Calculated properties

Task: estimate the r2SCAN+rVV10 result for orthorhombic cesium potassium iodide (CsK2I3) (No. 71).
Answer: electron effective mass along [100] 0.35 m0, effective electron mass in the b direction 0.36 m0 and electron effective mass along c 0.36 m0

Q: What does r2SCAN give for CaPtAs (P-6m2)?
A: The E_f is -1.13 eV per atom.